La3Pd2O7 (I4/mmm) by DFT-PBEsol -> electronic density of states near the Fermi level (within about 0.4 eV) 0.179 states/eV per atom
Y2Ni6AlTl3 (C2/m), +3% biaxial strain in the (100) plane, other dimensions held by MS0 -> electronic density of states near the Fermi level (within about 0.4 eV) 0.868 states/eV per atom
TiMo2TaS8 (P-6m2), +1.6% uniaxial strain along [1-100] by rev-vdW-DF2 -> electronic density of states near the Fermi level (within about 0.4 eV) 0.317 states/eV per atom, total energy per atom referenced to zero strain 2.284 meV per atom, longitudinal stress in uniaxial tension (+) or compression (−) 2.717 GPa
Pt2NiZn (Pmmm), spins ferromagnetic by LDA (VWN) -> electronic density of states near the Fermi level (within about 0.4 eV) 1.095 states/eV per atom, spin polarization ratio near the Fermi energy -37.64 %, largest single-site spin moment (m_max) 0.635 Bohr magnetons
In5AlP3Sb3 (Amm2) by hybrid DFT (HSE06) -> electronic density of states near the Fermi level (within about 0.4 eV) 0.290 states/eV per atom
Sr6TaS8 (Fm-3m) by DFT-PBEsol -> electronic density of states near the Fermi level (within about 0.4 eV) 0.419 states/eV per atom
Cu2ZnSnSe2Te2 (P1), P1 order with 50% unlike pairs by SG4 -> electronic density of states near the Fermi level (within about 0.4 eV) 0.328 states/eV per atom
ordered Hf0.75Ti0.25Se2 (R-3m), at 1.5 GPa by rev-vdW-DF2 -> electronic density of states near the Fermi level (within about 0.4 eV) 0.201 states/eV per atom
Co2Au5Si (Pbam) by DFT (LDA) -> electronic density of states near the Fermi level (within about 0.4 eV) 0.760 states/eV per atom, spin polarization ratio near the Fermi energy -45.02 %, largest single-site spin moment (m_max) 0.849 Bohr magnetons
TiAg (P4/mmm) by hybrid DFT (HSE06) -> electronic density of states near the Fermi level (within about 0.4 eV) 0.956 states/eV per atom
HfZr2Ru4Ge2Si2 (Immm) by BLYP -> electronic density of states near the Fermi level (within about 0.4 eV) 0.635 states/eV per atom
Zn3Ge (Pmmn), on the lattice of Cu3Ge by DFT-PBEsol -> electronic density of states near the Fermi level (within about 0.4 eV) 0.277 states/eV per atom
AuSbAs (P213), on the lattice of AuBiAs by DFT-PBEsol -> electronic density of states near the Fermi level (within about 0.4 eV) 0.418 states/eV per atom, G_VRH 25.88 GPa, Hill-averaged Young's modulus 69.33 GPa, C11 117.8 GPa, C12 49.29 GPa, C44 21.42 GPa
Ga3Al5N7As (P3m1) by DFT-PBEsol -> electronic density of states near the Fermi level (within about 0.4 eV) 0.089 states/eV per atom
Ca2V3O8 (C2/m), +1.5% biaxial strain in the (001) plane by DFT (LDA) -> electronic density of states near the Fermi level (within about 0.4 eV) 0.418 states/eV per atom, spin polarization ratio near the Fermi energy 95.72 %, largest single-site spin moment (m_max) 1.091 Bohr magnetons
CdMnOS (Pmmn), spins up-up-down-down by DFT (r2SCAN) -> electronic density of states near the Fermi level (within about 0.4 eV) 0.321 states/eV per atom, largest single-site spin moment (m_max) 3.747 Bohr magnetons, energy relative to the ferromagnetically initialized state 57.58 meV per Mn atom
PdPt2Ni8 (C2/m) by hybrid DFT (HSE06) -> electronic density of states near the Fermi level (within about 0.4 eV) 0.333 states/eV per atom, spin polarization ratio near the Fermi energy -36.71 %, largest single-site spin moment (m_max) 1.155 Bohr magnetons
TaW3S3Se5 (P3m1) by r2SCAN+D3(BJ) -> electronic density of states near the Fermi level (within about 0.4 eV) 0.194 states/eV per atom
antimony selenide bromide (SbSeBr) (P3m1), P3m1 order with 25% unlike pairs by HLE17 -> electronic density of states near the Fermi level (within about 0.4 eV) 0.405 states/eV per atom
Ba2Nb5O9 (P4/mmm) by r2SCAN+SOC -> electronic density of states near the Fermi level (within about 0.4 eV) 0.177 states/eV per atom
Sc2W2BC2 (P1) by HSE03 -> electronic density of states near the Fermi level (within about 0.4 eV) 0.348 states/eV per atom
ordered Sr2InZn3Sn1.5Ge2.5 (Fmm2), +1.5% biaxial strain in the (001) plane by HISS -> electronic density of states near the Fermi level (within about 0.4 eV) 0.159 states/eV per atom
UTcC2 (Pnma), +1.5% shear strain between [001] and [100] by mBEEF -> electronic density of states near the Fermi level (within about 0.4 eV) 1.228 states/eV per atom
FePt6Ni (P4/mmm) by mBEEF -> electronic density of states near the Fermi level (within about 0.4 eV) 0.894 states/eV per atom, spin polarization ratio near the Fermi energy -16.30 %, largest single-site spin moment (m_max) 3.527 Bohr magnetons
cuprokalininite (copper thiochromite), started as Fd-3m by DFT-PBEsol -> electronic density of states near the Fermi level (within about 0.4 eV) 0.433 states/eV per atom, largest single-site spin moment (m_max) 2.627 Bohr magnetons, energy relative to the I41/amd phase 0.000 meV per atom
Nb5B6 (Cmmm), +0.5% biaxial strain in the (001) plane by DFT (r2SCAN) -> electronic density of states near the Fermi level (within about 0.4 eV) 0.274 states/eV per atom, total energy per atom referenced to zero strain 0.933 meV per atom, average in-plane stress (σ_xx + σ_yy)/2 (tensile > 0) 2.848 GPa
Pd6Te5S (R32) by PBEsol+SOC -> electronic density of states near the Fermi level (within about 0.4 eV) 0.532 states/eV per atom
Mg2CdSnSe4 (C2) by DFT-PBEsol -> electronic density of states near the Fermi level (within about 0.4 eV) 0.092 states/eV per atom, configurational energy (Pmm2 ordering taken as zero) 2.916 meV per atom
MnAu7 (I4/mmm) by hybrid DFT (HSE06) -> electronic density of states near the Fermi level (within about 0.4 eV) 0.261 states/eV per atom, largest single-site spin moment (m_max) 4.618 Bohr magnetons
Sc8ZrN6 (R-3), at 4.5 GPa by hybrid DFT (HSE06) -> electronic density of states near the Fermi level (within about 0.4 eV) 0.260 states/eV per atom
ordered Mn2HgS2.5Se0.5 (P3m1) by DFT-PBEsol -> electronic density of states near the Fermi level (within about 0.4 eV) 0.291 states/eV per atom, spin polarization ratio near the Fermi energy -59.53 %, largest single-site spin moment (m_max) 4.335 Bohr magnetons
PtCoNi2Si8 (R-3m), at 6 GPa by DFT-PBEsol -> electronic density of states near the Fermi level (within about 0.4 eV) 0.212 states/eV per atom